When an O atom (bonded to 4 In at 2.09 to 2.23 Å) in amorphous indium zinc oxide with an atomic In:Zn ratio of 2:1 (quenched, defect-free, sample ID 2) is calculated with LAK on r²SCAN geometries (remark: such values missed their lab check; a learned potential made the glass), the C_Q (e²qQ/h) of ¹⁷O is 1.38 MHz.
We ran r²SCAN+rVV10 on the reaction TiCl4 → TiCl3* + Cl* at a full inhibitor layer of bis(dimethylamino)dimethylsilane (bound by SiMe2(NMe2)2 → SiC6H17N2* + ½ H2; 1.9 per nm²) on clean (0001) facet of Ru (cell footprint 1.57 nm²) (remark: the inhibitors move aside, over an unknown barrier) and found that its transition-state Bader charge of the reacting Ru atom is -0.06 e, its transition-state Bader charge of the reacting Ti atom is 1.63 e and its transition-state Bader charge of the reacting Cl atom is -0.56 e.
When monoclinic (P21/c) ZrO2 with Y on 6.25% of the cation sites and F on 3.12% of the anion sites (stress-free, one quasi-random Zr30Y2O62F2 cell) is calculated with HSE06, the average clamped static dielectric constant is 18.9, the minimum principal static dielectric constant (clamped, constant strain) is 16.1, the intermediate principal static dielectric constant at constant strain is 19.8 and the largest principal low-frequency dielectric constant, clamped (fixed strain) is 21.0.
We ran RPBE//rev-vdW-DF2 on the reaction Al(Cp)* → Al* + (Cp)* on Al-terminated θ-CuAl2(001) precovered with 10.9 Al per nm² (1.46 nm² of surface per periodic cell) and found that its transition-state level on the energy profile, with the gas-phase reactant as zero is -0.30 eV.
When an In atom (with a share of the trapped electrons; neighbours O at 2.29, 2.41 and 2.50 Å; nearest metal Zn at 3.04 Å; 2.51 Å from the defect) at interstitial H (charge -1; as a hydroxyl; nearest metals In at 2.5 Å, In at 2.7 Å, Zn at 2.8 Å, In at 2.8 Å and In at 3.1 Å) in low-density amorphous InGaZnO₄ (5.24 g/cm³) is calculated with r2SCAN (remark: not checked against measurements; a learned potential made the glass; metals trap two of the electrons, and in HSE06 such forms are almost never as stable as charge +1; includes a lasting rearrangement of the glass; without the cell's charged background, about 0.2 eV higher per unit of positive charge; with the core hole its sign may differ), the initial-state chemical shift of the In 1s binding energy from its mean in the defect-free film is 0.16 eV and the In 1s binding energy shift without final-state effects, relative to the same atom in the absence of the defect is -0.21 eV.
When HCl/Cu(111), clean surface (coverage 1.14 × 10¹⁴ cm⁻², molecular state) is calculated with rev-vdW-DF2 (remark: the same calculation in r2SCAN+rVV10 missed its lab check), the adsorption energy, defined as E(adsorbate/surface) − E(surface) − E(free adsorbate) is -0.19 eV.
We ran HSE06//r²SCAN+rVV10 on H-adsorbed diamond(100) (θ = 19.8 H/nm², clean starting surface: 2×1, symmetric dimers) (simulation cell with a 1.01 nm² cross-section parallel to the surface) (remark: a rebuilt layer, which a real surface needn't reach; r2SCAN+rVV10 missed its lab check on level shifts; r2SCAN+rVV10's magnetism here may be an artefact) and found that its E_HOMO of the slab (vs. vacuum level) is -4.76 eV and its conduction band minimum of the slab relative to vacuum is -0.52 eV.
We ran HISS + one-dimensional multiphonon theory with HSE06 coupling on Cu on Si's site in 4H-SiC (P63mc) (on the hexagonal site of Si, net spin 2 μB at charge +1 and 3 μB at charge 0) (remark: the spin is unsure; such values missed their lab check badly, and real capture can be far faster) and found that its σp (direct multiphonon, 300 K, q = 0) is 2.1e-14 cm².
We ran LC-ωPBE-D3(BJ)/SMD//B3LYP-D4 on the neutral aqueous hydrolysis of SiH₃-Br at the Si–Br bond (model with 3 extra explicit waters, reacting associatively in pure water) (remark: this method missed its lab check; rough, as its top isn't a saddle) and found that its Δ‡G at 25 °C (greatest increase from the reactants or any preceding local minimum) is 20.0 kJ mol⁻¹ and its base-10 logarithm of the per-bond Eyring rate (s⁻¹) in neat water at 25 °C is 9.3.
We ran B2GP-PLYP-D3(BJ)//ωB97X-D3(BJ) on the gas-phase dissociation AlCl(OEt) → AlCl + OEt (remark: not checked against measurements; a structure keeps a stray imaginary mode) and found that its energy required to break the bond at T = 0 K is 2.87 eV.
We ran harmonic transition-state theory on optB88-vdW//rev-vdW-DF2 on B2(ads) → 2 B(ads) on mixed-terminated (Al/Rh) RhAl(110) (remark: the same calculation in rev-vdW-DF2 missed its lab check on barriers; the barrier may be too low, as DFT didn't follow the whole path) and found that its log₁₀ of the forward rate constant kf (s⁻¹) at 200 °C is 4.2, its log₁₀ of the forward rate constant kf (s⁻¹) at 300 °C is 5.8, its log₁₀ of the forward rate constant kf (s⁻¹) at 400 °C is 6.9 and its log10 kb (s⁻¹ per site, unit coverages) at 300 °C is 1.7.
When SiFI(ads) on NbSi₂(101̄2) with Si termination is calculated with rev-vdW-DF2 (remark: some starts fell apart, so it may be short-lived), the minimum Si(ads)-Si(surf) bond distance is 2.43 Å, the minimum bond length from adsorbed-species silicon to surface niobium is 2.50 Å, the minimum bond length from adsorbed-species iodine to surface niobium is 3.05 Å, the intra-adsorbate F–Si bond length is 1.61 Å and the intra-adsorbate Si–I bond length is 2.61 Å.
We ran ωB97X-D3(BJ) on gaseous HfF4(NCMe)⁺ (doublet, rearranged, cation of: (acetonitrile)tetrafluorohafnium) and found that its shortest Hf–F distance is 1.872 Å and its r(Hf-N) is 2.209 Å.
We ran ωB97M-V/SMD//B3LYP-D4 on the breaking of the silicon-silicon bond in SiH₂(OH)-SiF₃ (a molecular model of silicon) by the F⁻ ion in water (3 extra explicit H2O, [etchant] = 1 M, associative pathway) (remark: this method missed its lab check) and found that its Gibbs free energy of association of the separated reactants into the reactant complex at 25 °C is 15.6 kJ mol⁻¹, its G(TS1) − G(separated reactants) for Si–F formation at 25 °C is 24.8 kJ mol⁻¹, its free energy of intermediate 1 (adduct) at 25 °C with respect to the separated reactants is -7.2 kJ mol⁻¹, its ΔG(separated reactants → TS2) for Si–Si bond cleavage at 25 °C is -2.7 kJ mol⁻¹, its ΔG of the second intermediate vs. separated reactants (bond broken, new group bound to the center, 25 °C) is -14.7 kJ mol⁻¹ and its free energy of the third intermediate, with the bond cleaved and a new group attached to the centre, with respect to the isolated reactants at 25 °C is -9.4 kJ mol⁻¹.
We ran LAK on r²SCAN geometries on In2O3 (Ia-3) with Sn on 3.12% of the In sites (9.5×10²⁰ cm⁻³) (periodic array of neutral dopants, site beside 6 O, at the undoped r2SCAN lattice, site symmetry -3, no spin-orbit coupling) (remark: not checked against measurements; another form is close in energy, and other methods may prefer it) and found that its free-electron-to-donor ratio n/ND is 1.
When gaseous Mn(MeCp) (name: (methylcyclopentadienyl)manganese) is calculated with ωB97X-D3(BJ), the vibrational zero-point energy is 3.033 eV.
We ran ωB97M-V//ωB97X-D3(BJ) on the reaction CClI₃(g) + e⁻ → CI₃⁻(g) + Cl(g) (remark: not checked against measurements) and found that its reaction threshold energy from thermochemistry at 0 K is 0.47 eV.
We ran PBEsol ΔSCF on HSE06 geometries on a Si atom (bonded to 1 F at 1.59 Å and 3 C at 1.86 to 1.87 Å; bonded to the added F; 0.3 Å into the 4H-SiC from the interface) at a Si dangling bond (backed by three C) with added F (charge 0; 0.5 Å into the amorphous SiO2 from the interface) in a stack of SiO2 on 4H-SiC(1-100) (remark: atoms' shifts narrowly missed their lab check; one small model of the interface; the frozen core made Si's shifts 12% too large in test molecules) and found that its EB(Si 2p) − ⟨EB⟩(Si 2p inside defect-free 4H-SiC) is 0.76 eV, its Si 2p initial-state shift with respect to the average binding energy in the interior of the 4H-SiC without the defect is 0.33 eV and its screening term in ΔEB(Si 2p), with the mean line inside the defect-free 4H-SiC taken as zero is 0.43 eV.
We ran r2SCAN on NiSi (nickel monosilicide) (Pnma, #62) (MnP-type, b < a < c, (101)[010] shear, all other stress components relaxed) (remark: past the peak, where the crystal may have given way) and found that its stored elastic energy under 11.8% shear deformation is 65.1 meV per atom.
When the gas-phase reaction GaCl2(NEt2) → GaCl2(NHEt) + C2H4 is calculated with CCSD(T)//PBE0-D3(BJ) (remark: not checked against measurements), the single-step barrier height in enthalpy at 298 K is 302.5 kJ mol⁻¹.
When the gas-phase reaction e + SeHI → SeI + H⁺ + 2e is calculated with PBE0-D3(BJ)//ωB97X-D3(BJ) (remark: not checked against measurements), the reaction threshold energy from thermochemistry at 0 K is 16.48 eV.
When rutile-structured TiO₂ with 1 aluminum substituted for titanium and 1 interstitially incorporated lithium per 8 formula units (lowest-energy arrangement identified, zero stress, space group P1, ideal rutile cell setting with a ≤ b) is calculated with PBEsol (remark: the same calculation in PBEsol on the r2SCAN+rVV10 structure missed its lab check), the electronic dielectric constant along a is 6.14, the ε∞ (E ∥ b) is 6.26 and the optical dielectric constant along the c axis is 7.42.
When the reaction O-H* + Hf(MeCp)2Me(OMe) → O-Hf(MeCp)2Me* + MeOH (Hf(MeCp)2Me(OMe) = methoxo(methyl)bis(methylcyclopentadienyl)hafnium) on a-SiO₂ (4.1 OH/nm²) (cell footprint 1.45 nm²) is calculated with ωB97M-V//r²SCAN+rVV10 (remark: r2SCAN+rVV10 missed its lab check on barriers; one patch of a glass that a learned potential made; the reference surface relaxed to a lower form; the slab has a lower form), the activation barrier from the adsorbed state is 0.69 eV and the ETS − E(separated reactants) is -0.92 eV.
When the gas-phase dissociation InMe2Cl → InMe2 + Cl is calculated with r²SCAN-D4//ωB97X-D3(BJ) (remark: not checked against measurements), the energy required to break the bond at T = 0 K is 4.29 eV.
When an O atom (neighbours Zn at 1.95 Å (which has 4 O), Zn at 2.02 Å (4 O), In at 2.10 Å (6 O), In at 2.19 Å (4 O); 3.03 Å from the defect) at interstitial H (charge -1; as H on metal; nearest metals Zn at 1.7 Å, In at 1.9 Å, Zn at 2.7 Å, Ga at 2.9 Å and Zn at 3.4 Å) in amorphous In-Ga-Zn-O (In:Ga:Zn = 1:1:2) is calculated with HSE06 on r²SCAN geometries (remark: such values missed their lab check; a learned potential made the glass; usually not the lowest form at this charge; includes a lasting rearrangement of the glass), the C_Q (e²qQ/h) of ¹⁷O is 2.43 MHz and the quadrupole asymmetry parameter η is 0.71.
When dissociative electron ionisation of an isolated MnF₄ molecule into MnF₃⁺, atomic fluorine and 2 outgoing electrons is calculated with CCSD(T)//ωB97X-D3(BJ) (remark: not checked against measurements; some of this molecule's thresholds have a large triples correction), the reaction threshold energy from thermochemistry at 0 K is 14.18 eV.
When the reaction Si-N + H2 → Si-H + H-N of one molecule with one Si-N bond in amorphous hydrogenated silicon carbonitride (a-SiCN:H) containing 39 at.% hydrogen (Si₃₆N₂₂C₂₈H₅₄ model) (at one 1.77 Å bond picked for a low product, with the attacked Si bonded to 1 H, 1 N and 2 C, and the leaving N to 1 H and 2 Si at angles of 114° and 121° to the bond) is calculated with r²SCAN+rVV10 (remark: not checked against measurements; the glass is a bond-switching model), the initial-state energy (molecule next to the bond) referenced to the free gas and the bare glass is -0.09 eV.
We ran DD-PBE0 on N on O's site in amorphous In-Ga-Zn oxide (In:Ga:Zn = 5:1:6) (at an O site originally bonded to Ga at 1.82 Å, In at 2.15 Å, In at 2.16 Å, Fermi level at the conduction band minimum, against ½N2 and ½O2) (remark: a learned potential made the glass; not checked against measurements, and a related check on crystals missed; a single hole may be bound too weakly; one site in one model; may include the glass's own relaxation) and found that its E_f (q = 0) is 4.45 eV.
We ran HSE06 on r²SCAN+rVV10 geometries on O-deficient monoclinic Hf₀.₅Zr₀.₅O₂ (P21/c) with 3.12% of O sites vacant and uncompensated (σ = 0, single SQS configuration, Hf₁₆Zr₁₆O₆₂) (remark: not checked against measurements) and found that its ΔE vs. Pca2_1 is -53.4 meV per formula unit.
We ran r²SCAN+rVV10 on the reaction [C2H2N3]* + MoO2Cl2 → Cl* + [C2H2N3]MoO2Cl at a full inhibitor layer of 1,2,4-triazole (bound by triazole + NH2* → C2H2N3* + NH3; 3.4 per nm²), less one molecule per cell, on amorphous Si3N4 with 4.3 NH2 and 4.3 NH per nm² (1.16 nm² cell) (remark: not checked against measurements; its edge-sharing tetrahedra may be unusually reactive; one patch of a glass that a learned potential made; the slab has a lower form) and found that its ETS − E(separated reactants) is 1.38 eV, its activation barrier from the adsorbed state is 2.83 eV, its reaction energy with the products still adsorbed, referenced to the separated reactants is -0.38 eV and its E(separated products) − E(separated reactants) is 0.37 eV.
When MoN adsorbed on Mo(111) is calculated with RPBE//rev-vdW-DF2 (remark: the same calculation in rev-vdW-DF2 missed its lab check), the formation energy (reference species: Mo(s), NH₃(g), H₂(g)) is 0.09 eV.
We ran r²SCAN + harmonic transition-state theory on a near-interfacial regular Si-O bond in model 2 of the amorphous SiO₂/InGaZnO₄ stack, both layers being amorphous (0.8 Å into the amorphous SiO2 from interface 2, total charge 0, reaction: Si-O + H2O → Si-OH + H-O) (remark: one path at one site in one model; an end point may not be fully relaxed; more than one step, with one saddle converged; only H's modes are counted, with one too many at the saddle; no tunnelling; not checked against measurements) and found that its KIE (kH/kD) of the forward reaction at 125 °C is 1.1 and its KIE (kH/kD) of the forward reaction at 400 °C is 1.1.